DFT results

When YSc2N3 (space group Cmcm, No. 63) is calculated with B3LYP, the calculated direct band gap is 1.526 eV.
When InY2AlN4(11-20) (space group P3m1, No. 156) (9.0 Å film) is calculated with PBEsol, the calculated direct band gap is 1.099 eV.